ionizing electron–GeCl(NH2)3 collision in the gas phase that yields the GeCl(NH2)2 cation, a neutral NH2 fragment and 2 free electrons by B2GP-PLYP-D3(BJ)//ωB97X-D3(BJ) (remark: not checked against measurements) → Eth (thermochemical, 0 K) 10.48 eV
the gas-phase dissociative ionization e⁻ + AsH2(SiH3) → AsH2⁺ + SiH3 + 2 e⁻ by ωB97M-V//ωB97X-D3(BJ) (remark: not checked against measurements) → Eth (thermochemical, 0 K) 12.07 eV
fragmentation of gaseous TaF3(NH2) into TaF3 and NH2⁻ upon electron capture by PBE0-D3(BJ)//ωB97X-D3(BJ) (remark: not checked against measurements) → Eth (thermochemical, 0 K) 3.25 eV
electron-impact ion-pair formation of N⁺ and O⁻ from gas-phase NO by PBE0-D3(BJ)//ωB97X-D3(BJ) (remark: not checked against measurements) → Eth (thermochemical, 0 K) 19.84 eV
the gas-phase dissociative electron attachment e⁻ + GeCl2(OH2) → GeCl(OH2)⁻ (as loosely held pieces) + Cl by ωB97M-V//ωB97X-D3(BJ) (remark: not checked against measurements) → Eth (thermochemical, 0 K) 2.99 eV
gas-phase dissociative ionization e⁻ + SiCl2(NEtMe) → SiCl(NEtMe) + Cl⁺ + 2 e⁻ by PBE0-D3(BJ)//ωB97X-D3(BJ) (remark: not checked against measurements) → Eth (thermochemical, 0 K) 15.82 eV
gas-phase OH⁺ formation via e⁻ + InH(OH)2 → InH(OH) + OH⁺ + 2e⁻ by CCSD(T)//ωB97X-D3(BJ) (remark: not checked against measurements) → Eth (thermochemical, 0 K) 16.74 eV
the gas-phase dissociative electron attachment e⁻ + InFI2 → InFI⁻ + I by B2GP-PLYP-D3(BJ)//ωB97X-D3(BJ) (remark: not checked against measurements) → Eth (thermochemical, 0 K) -0.67 eV
gas-phase EI fragmentation pathway Hf(O)H + e⁻ → HfH + O⁺ + 2e⁻ by PBE0-D3(BJ)//ωB97X-D3(BJ) (remark: not checked against measurements) → Eth (thermochemical, 0 K) 21.66 eV
the gas-phase ion-pair formation e⁻ + GaH3(NMe3) → GaH2(NMe3)⁺ + H⁻ + e⁻ by CCSD(T)//ωB97X-D3(BJ) (remark: not checked against measurements) → Eth (thermochemical, 0 K) 8.17 eV
electron-impact ion-pair formation from gas-phase C2F5Br giving C2F5⁺ and Br⁻, parent molecule: bromopentafluoroethane by PBE0-D3(BJ)//ωB97X-D3(BJ) (remark: not checked against measurements) → Eth (thermochemical, 0 K) 8.86 eV
electron-impact ion-pair formation from gas-phase HfHF2 giving HfHF⁺ and F⁻ by PBE0-D3(BJ)//ωB97X-D3(BJ) (remark: not checked against measurements) → Eth (thermochemical, 0 K) 10.87 eV